DFT results

optB88-vdW run on IrLaPt in Imma finished: lowest optical phonon at the zone centre (negative if imaginary) = 57.52 cm⁻¹